{"compound": "trigonal La₂O₃ (0001) covered by trigonal CaMg₂As₂ (0001)", "method": "r²SCAN+rVV10", "work of separation [J/m²]": 1.02, "shortest distance across [Å]": 2.00, "interface dipole [eV]": 0.65}
{"compound": "orthorhombic Ag₂BaSnS₄ (001) covered by tetragonal Ba₂OTe (001)", "method": "r²SCAN+rVV10", "work of separation [J/m²]": 0.42, "shortest distance across [Å]": 2.86, "interface dipole [eV]": -1.07}
{"compound": "half-Heusler YPtSb (110) covered by TiO₂ (110) [P4₂/mnm]", "method": "r²SCAN+rVV10", "work of separation [J/m²]": 1.43, "shortest distance across [Å]": 2.12, "interface dipole [eV]": 1.30}
{"compound": "cubic KBr (100) covered by hexagonal Ru (0001)", "method": "r²SCAN+rVV10", "remark": "this method failed a lab check: work of separation", "work of separation [J/m²]": 0.51}
{"compound": "P63/mmc SrCuAs(10-10) on Pm-3m SrZrO3(100)", "method": "r²SCAN+rVV10", "work of separation [J/m²]": 1.09, "shortest distance across [Å]": 2.02, "interface dipole [eV]": 1.06}
{"compound": "cubic Mo₃Ga (111) covered by hcp Tl (0001)", "method": "r²SCAN+rVV10", "work of separation [J/m²]": 2.37, "shortest distance across [Å]": 2.87, "contact potential [eV]": -0.39}
{"compound": "Cr (110) deposited on BaO-terminated BaSnO₃ (001) (cubic perovskite type)", "method": "r²SCAN+rVV10", "remark": "the interface didn't stay intact; this method failed its lab check", "work of separation [J/m²]": 0.74, "work of adhesion (at most twice the metal's surface energy) [J/m²]": 0.74, "contact angle [degrees]": 140}
{"compound": "hexagonal Zr₅Al₃C (0001) covered by WC-type MoP (0001)", "method": "r²SCAN+rVV10", "work of separation [J/m²]": 4.59, "shortest distance across [Å]": 2.64, "contact potential [eV]": 0.04}